Simulation summary

| Formula | System | Theory | Valence band maximum below the vacuum level [eV] |
|---|---|---|---|
| TiCaF6 | thin (001)-oriented layer, thickness ~8 Å, Cl replacing the outermost F atoms | PBEsol | 8.2 |